First-principles data

## WP2 (space group Cmc21), -2% biaxial strain in the (100) plane
DFT-r2SCAN results
longest distance from P to its first shell of neighbours: 2.132 Å
strain normal to the (100) plane: 1.404 %